{"compound": "H-covered Si(001)-2×1 with rebonded SB steps", "system": "reaction SiCl2(g) + H* → SiHCl2* (insertion in a surface bond) at a surface Si atom that is rebonded to a step, 4.73 nm² cell", "method": "transition-state theory on ωB97M-V//r²SCAN+rVV10 with a CCSD(T) cluster correction", "remark": "not checked against measurements", "log10 k (s⁻¹) for barrier crossing from the adsorbed state, 800 °C": 8.4, "log10 k (s⁻¹) for barrier crossing from the adsorbed state, 1000 °C": 9.0}
{"compound": "amorphous SiO₂ surface bearing 4.1 OH per square nanometre", "system": "etch step (*O)3Si(OH) + HF(g) + NH3(g) → (*O)2SiF(OH) + *OH + NH3(g) (HF breaking the Si-O back bond, with NH3 as the proton's relay), initial d(Si–O) = 1.60, 1.63, 1.64, 1.64 Å at one Si site, 1.45 nm² supercell", "method": "transition-state theory on HSE06-D3(BJ)//r²SCAN+rVV10", "remark": "r2SCAN+rVV10 missed its lab check on barriers; a higher saddle may lie on the way; one patch of a glass that a learned potential made; one site of one small amorphous model; the products lie above the transition state; the saddle covers only a later part of the step; the surface is metastable, as it has a lower form", "log10 k (k in s⁻¹) at 25 °C, starting from the adsorbed state": -2.4, "log10 k (k in s⁻¹) at 250 °C, starting from the adsorbed state": 4.0, "log10 k (k in s⁻¹) at 600 °C, starting from the adsorbed state": 7.5}
{"compound": "clean Si₀.₅Ge₀.₅(001)-(2×1)", "system": "reaction SiH4(g) → SiH3* + H* (dissociative adsorption) at the two atoms of one dimer (bare Si and bare Si), 2.46 nm² supercell", "method": "transition-state theory on r²SCAN+rVV10", "remark": "this method missed its lab check on barriers; one random arrangement of the alloy", "log10 k (s⁻¹) for barrier crossing from the adsorbed state, 800 °C": 10.4, "log10 k (s⁻¹) for barrier crossing from the adsorbed state, 1000 °C": 10.7}